Relaxed structures from a DFT study of the aqueous cleavage of the Ge-H bond of Ge(GeH3)(SiH3)2-H (a cluster model of SiGe) by water; 3 further explicit waters

They can include metastable forms and fragments. Learned potentials proposed many of the starting structures.

The reactants' complex (2 Ge, 18 H, 4 O and 2 Si atoms, singlet), relaxed in B3LYP-D4 in a continuum of water:
26
pbc="F F F"
Si -1.902 1.829 -0.664
Ge 0.132 0.678 -1.165
Si 1.416 1.922 -2.751
Ge -0.344 -1.543 -2.061
H 0.961 0.528 0.128
O -1.474 -1.65 1.647
O -0.638 0.682 2.839
O 1.134 -2.483 1.411
O 1.966 -0.217 2.733
H -1.634 3.102 0.055
H -2.617 2.148 -1.928
H -2.794 0.988 0.176
H 0.637 2.093 -4.006
H 2.682 1.215 -3.081
H 1.759 3.272 -2.227
H -1.596 -2.155 -1.399
H 0.848 -2.494 -1.817
H -0.596 -1.463 -3.582
H 1.761 -1.039 2.219
H -1.853 -1.445 0.778
H -0.906 0.763 3.766
H -1.274 -0.773 2.058
H 1.381 -2.492 0.473
H 0.173 -2.244 1.417
H 2.457 0.344 2.114
H 0.32 0.435 2.866

The products' complex (2 Ge, 18 H, 4 O and 2 Si atoms, singlet), relaxed in B3LYP-D4 in a continuum of water:
26
pbc="F F F"
Si 2.264 2.178 0.706
Ge 0.813 0.278 0.883
Si 0.241 -0.296 3.144
Ge 1.602 -1.655 -0.401
H -3.472 0.392 2.465
O -0.736 0.871 0.06
O -0.232 1.428 -2.554
O -1.306 -1.008 -3.227
O -2.186 -1.371 -0.65
H 3.548 1.881 1.39
H 2.532 2.48 -0.724
H 1.638 3.366 1.341
H -0.353 0.87 3.848
H 1.47 -0.721 3.864
H -0.735 -1.417 3.156
H 0.587 -2.812 -0.299
H 2.959 -2.139 0.15
H 1.773 -1.272 -1.884
H -1.327 0.098 -0.119
H -2.935 0.532 1.945
H -0.385 1.295 -1.582
H 0.733 1.434 -2.653
H -0.904 -0.113 -3.089
H -2.007 -0.873 -3.883
H -1.667 -2.105 -0.286
H -1.915 -1.321 -1.6
